DFT results

## yttrium aluminum germanide Y2AlGe3 (space group Pnma, orthorhombic), after r2SCAN structural relaxation, unit cell with b < a < c
r²SCAN results
specific Sharvin conductance, (111) plane: 0.271 ×10¹⁵ S/m²

## TaRhGe (space group Pnma), r2SCAN structure, axes b < a < c
HSE06 results
specific Sharvin conductance, (001) plane: 0.0955 ×10¹⁵ S/m²
specific Sharvin conductance, (100) plane: 0.0998 ×10¹⁵ S/m²
specific Sharvin conductance, (010) plane: 0.121 ×10¹⁵ S/m²
specific Sharvin conductance, (110) plane: 0.116 ×10¹⁵ S/m²
specific Sharvin conductance, (101) plane: 0.0951 ×10¹⁵ S/m²
specific Sharvin conductance, (011) plane: 0.115 ×10¹⁵ S/m²

## LaRh3Ga2 intermetallic (space group P6/mmm, hexagonal), DFT-r2SCAN optimised crystal structure
r²SCAN results
specific Sharvin conductance, (0001) plane: 0.978 ×10¹⁵ S/m²
specific Sharvin conductance, (10-10) plane: 0.382 ×10¹⁵ S/m²
specific Sharvin conductance, (11-20) plane: 0.378 ×10¹⁵ S/m²
specific Sharvin conductance, (10-11) plane: 0.860 ×10¹⁵ S/m²

## B33 HfNi, r2SCAN-relaxed structure, a < c < b
r²SCAN results
specific Sharvin conductance, (111) plane: 0.560 ×10¹⁵ S/m²

## niobium aluminum carbide Nb3Al2C (space group P4132, cubic), DFT-r2SCAN optimised crystal structure
PBEsol results
specific Sharvin conductance, (001) plane: 0.210 ×10¹⁵ S/m²
specific Sharvin conductance, (110) plane: 0.202 ×10¹⁵ S/m²
specific Sharvin conductance, (111) plane: 0.203 ×10¹⁵ S/m²

## iridium copper boride IrCuB (space group Fdd2, orthorhombic), DFT-r2SCAN optimised structure, c0 < a0 < b0
r²SCAN results
specific Sharvin conductance, (001) plane: 0.215 ×10¹⁵ S/m²
specific Sharvin conductance, (100) plane: 0.167 ×10¹⁵ S/m²
specific Sharvin conductance, (010) plane: 0.193 ×10¹⁵ S/m²
specific Sharvin conductance, (110) plane: 0.191 ×10¹⁵ S/m²
specific Sharvin conductance, (101) plane: 0.206 ×10¹⁵ S/m²
specific Sharvin conductance, (011) plane: 0.216 ×10¹⁵ S/m²

## zirconium arsenide Zr3As2 (space group Pnma, orthorhombic), r²SCAN geometry, b < c < a setting
HSE06 results
specific Sharvin conductance, (111) plane: 0.217 ×10¹⁵ S/m²

## LaCoSi3 (space group I4mm), r2SCAN structure
PBEsol results
specific Sharvin conductance, (001) plane: 0.360 ×10¹⁵ S/m²
specific Sharvin conductance, (100) plane: 0.422 ×10¹⁵ S/m²
specific Sharvin conductance, (110) plane: 0.437 ×10¹⁵ S/m²
specific Sharvin conductance, (101) plane: 0.428 ×10¹⁵ S/m²
specific Sharvin conductance, (111) plane: 0.436 ×10¹⁵ S/m²